Computed values

r2SCAN+rVV10 predicts that a surface Ni atom (bonded to 4 Si, and to C of the adsorbate; 0.1 Å above the adsorbate-free surface's top heavy atom) beside reacted hexafluorobutadiene (split into C4F5 (on Ni and Si) and F (on Si)) on pristine NiSi(010) in the Pnma setting with b as the smallest lattice parameter (adsorbate coverage of 0.89 per nm²) (remark: the thin slab distorts; the surface is metastable, as it has a lower form; other products may be lower) has a shortest bond length Ni-Si of 2.22 Å, a longest bond length Ni-Si of 2.30 Å and a bond length Ni-C (to the adsorbate) of 1.97 Å.